First-principles data

Q: What does GW (G0W0@r2SCAN) give for Ca5Si2N6 (No. 15)?
A: The calculated E_gap is 3.77 eV.

Task: estimate the r2SCAN+rVV10 result for GeTaSe4 (No. 12).
Answer: plasma frequency ωp 2.98 eV, rms electron group velocity at EF 4.88 ×10⁵ m/s, resistivity–mean free path product (ρλ) 29.3 ×10⁻¹⁶ Ω m², minimum plasma energy ħω_p 1.29 eV, largest principal value of ωp 3.69 eV and product of bulk resistivity and mean free path (ρ0λ) along the optimal axis 17.5 ×10⁻¹⁶ Ω m²

Task: estimate the r²SCAN result for Na2Pa2O5Cl2 (No. 139).
Answer: NN Pa–O separation 2.12 Å, NN Na–O separation 2.79 Å and NN Pa–Cl separation 2.83 Å

Task: estimate the r2SCAN+rVV10 shifted to the HSE06 gap result for Cd(XeF2)(BF4)2 (No. 14).
Answer: refractive index n for 589 nm light polarised at 46° to the c axis 1.44, refractive index n at 26° from [100] (λ = 589 nm) 1.54 and n (E ∥ b, λ = 589 nm) 1.58

Q: What does r²SCAN give for HfP (R3m)?
A: The NN Hf–P separation is 2.55 Å.

Task: estimate the r²SCAN result for CrPt5As (P4/mmm).
Answer: NN Pt–As separation 2.53 Å and NN Cr–Pt separation 2.78 Å

Q: What does r²SCAN give for Pd6Pt2Sn (C2/m)?
A: The ε2 at 0.5 eV excluding the intraband (Drude) term is 109, the ε2 at 0.75 eV excluding the intraband (Drude) term is 64, the ε2 at 1 eV excluding the intraband (Drude) term is 43, the ε2 at 1.25 eV excluding the intraband (Drude) term is 35, the ε2 at 1.5 eV excluding the intraband (Drude) term is 29 and the ε2 at 2 eV excluding the intraband (Drude) term is 19.

Q: What does r2SCAN+U+rVV10 give for TlCdMnBr5 (No. 15)?
A: The energy above the convex hull is 71 meV per atom, the density ρ is 5.02 g/cm^3 and the DFT+SOC formation energy is -1.021 eV per atom.

Q: What does r²SCAN give for Rb2Ca2NpO6 (No. 12)?
A: The energy above the convex hull is 32 meV per atom, the cohesive energy of the solid is 5.32 eV per atom, the density ρ is 4.83 g/cm^3 and the DFT+SOC formation energy is -2.889 eV per atom.

Task: estimate the r2SCAN+rVV10 shifted to the HSE06 gap result for Cs2AgScBr6 (Fm-3m).
Answer: static refractive index n(0) 1.90, high-frequency dielectric constant 3.60, real part of the complex refractive index at 589 nm 1.95, Abbe number Vd 23, direct-transition absorption onset at α = 1 × 10⁴ cm⁻¹ 4.30 eV and calculated blueshift of the absorption onset from the bandgap 0.17 eV

Task: estimate the r2SCAN+rVV10 result for Cr2Se9 (No. 15).
Answer: DOS effective mass md* of the conduction band 4.4 mₑ, electron effective density of states (Nc) at 300 K 2.3e+20 per cm³, CB1–CB2 separation within the CBM spin channel 0.00 eV, hole effective mass mp* 3.4 mₑ, valence-band density-of-states effective mass 6.8 mₑ and hole effective density of states (Nv) at 300 K 4.5e+20 per cm³

Task: estimate the r²SCAN result for Zr11Fe4Zn9 (No. 65).
Answer: bulk resistivity times mean free path along the axis where the product is largest 70.3 ×10⁻¹⁶ Ω m² and charge-current spin polarization Pj 4 %

Q: What does r2SCAN+rVV10 shifted to the HSE06 gap give for K2CdI2Br2 (Ama2)?
A: The direct-transition absorption onset at α = 1 × 10⁴ cm⁻¹ is 4.29 eV, the calculated blueshift of the absorption onset from the bandgap is 0.03 eV, the direct-transition absorption onset at α = 10 × 10⁴ cm⁻¹ is 4.67 eV, the α at 589 nm (direct transitions only) is 0.00 per μm and the ideal PCE at 0.5 μm absorber thickness (direct transitions only) is 0.0 %.

Task: estimate the r2SCAN+rVV10 result for potassium trithiostannate (K2SnS3) (No. 2).
Answer: mean net atomic charge of K from Bader analysis 0.83 e, mean net atomic charge of Sn from Bader analysis 1.55 e and mean net atomic charge of S from Bader analysis -1.07 e

Task: estimate the r2SCAN+SOC result for YBSe3 (No. 14).
Answer: energy separation of the spin-split valence bands 0.00 meV, linear-in-k valence-band spin-splitting parameter 0.00 eV Å, SOC-induced conduction-band spin splitting 0.00 meV and spin-splitting parameter α of the conduction band 0.00 eV Å

Q: What does r2SCAN+U give for ZnMnF6 (R-3)?
A: The average Bader volume of Zn is 8.3 Å³, the average Bader volume of Mn is 6.2 Å³ and the average Bader volume of F is 13.2 Å³.